DFT results

Q: What does r2SCAN meta-GGA give for monoclinic praseodymium neodymium promethium nitride (PrNdPm₂N₄) (P2/m)?
A: The volume per atom is 17 Å³ per atom.